With DFT (r2SCAN), we obtain for Ni$_5$Pd$_3$ intermetallic [P4/mmm, tetragonal] (remark: the crystal is unstable) an exothermicity of reaction with solid S of 1.22 eV per S atom.
Calculations on nickel palladium phosphide (Ni$_3$PdP$_2$) [P$\bar{6}$2m, hexagonal] with DFT (r2SCAN) (remark: the crystal is unstable) yield an exothermicity of reaction with solid S of 1.24 eV per S atom.
Calculations on rhodium telluride (Rh$_3$Te$_8$) [P2$_1$2$_1$2, orthorhombic] with DFT (r2SCAN) yield an exothermicity of reaction with solid S of 0.17 eV per S atom.
With DFT (r2SCAN), we obtain for Fe$_2$AsSe$_3$ [Pm, monoclinic] (remark: the crystal is unstable) an exothermicity of reaction with solid S of 1.50 eV per S atom.
With DFT (r2SCAN), we obtain for skutterudite CoAs$_3$ an exothermicity of reaction with solid S of 0.33 eV per S atom and a relative mass increase Δm/m$_0$ for the first S uptake step of 33.9 %.
Calculations on platinum rhodium telluride (PtRh$_3$Te$_8$) [P$\bar{3}$m1, trigonal] with DFT (r2SCAN) (remark: the crystal is unstable) yield an exothermicity of reaction with solid S of 0.32 eV per S atom.